Ag2BeSnSe4 (I-42m), at 300 K by r²SCAN+rVV10 -> cubic forces at classical thermal displacements percent of harmonic 22, four phonon percent of heat carrying phonons scattering 31, tunnelling percent of conductivity 16
ordered Cd0.5Zn0.5Se (P3m1, No. 156) by r²SCAN and r²SCAN+rVV10 -> refractive indices for light polarised (across c) 2.516, refractive indices for light polarised (along c) 2.560